Task: estimate the DFT (r2SCAN) result for a thulium pyrogermanate(110) slab in Fd-3m, No. 227 (remark: 4f levels left out).
Answer: ionization energy 6.18 eV

Task: estimate the r2SCAN+rVV10 result for a Ba3Mn2As2Te2(10-17) slab in R-3m, No. 166.
Answer: ionization energy 3.79 eV

Task: estimate the DFT (r2SCAN) result for the (001) surface of Ruddlesden-Popper Ba2ZrO4 in I4/mmm.
Answer: ionization energy 3.91 eV

Q: What does r2SCAN+rVV10 give for a 2H-niobium disulfide(0001) slab?
A: The ionization energy is 6.30 eV.

Q: What does r2SCAN+U give for a LTT La2NiO4(100) slab?
A: The ionization energy is 5.20 eV.

Q: What does r2SCAN+rVV10 give for a Cu3PSe2S2(110) slab in Pmn21, No. 31?
A: The ionization energy is 4.97 eV.

Q: What does r2SCAN+rVV10 give for a PtSbS(100) slab in P213, No. 198?
A: The ionization energy is 5.05 eV.

Q: What does r2SCAN+rVV10 give for an iron diselenide(100) slab in Pa-3, No. 205 (no spin)?
A: The ionization energy is 5.16 eV.

Q: What does DFT (r2SCAN) give for the (101) surface of paratellurite (tellurium dioxide)?
A: The ionization energy is 6.35 eV.

Task: estimate the DFT (r2SCAN) result for the (110) surface of Cs2AuI in Fm-3m.
Answer: ionization energy 4.63 eV

Q: What does DFT (PBEsol) give for a Be2Nb2O7(001) slab in P-1, No. 2?
A: The ionization energy is 7.49 eV.

Q: What does r2SCAN+U give for a La5Cr5O14(11-4) slab in C2/c, No. 15?
A: The ionization energy is 3.90 eV.

Q: What does DFT (r2SCAN) give for a MgVO2(10-14) slab in R-3m, No. 166?
A: The ionization energy is 1.92 eV.

Q: What does DFT (r2SCAN) give for a Ba2CuO3(001) slab in Immm, No. 71?
A: The ionization energy is 2.00 eV.

Task: estimate the r2SCAN+rVV10 result for a NaGaSe2(110) slab in I4/mcm, No. 140.
Answer: ionization energy 4.25 eV

Q: What does DFT (r2SCAN) give for a CsMn4AsS3(010) slab in Cmcm, No. 63?
A: The ionization energy is 3.02 eV.